Simulation summary

UPdAs2 in P4/nmm by SCAN+rVV10 => magnetic moment 0.37 μB per atom
Rh$_{4}$Co$_{6}$NiRu in P-1 by HSE12s => magnetic moment 1.64 μB per atom
Y$_{2}$ScNi$_{9}$ in R-3m by r²SCAN => magnetic moment 0.17 μB per atom
KRuBi$_{2}$O$_{6}$ in R3 by HSE06 => magnetic moment 0.30 μB per atom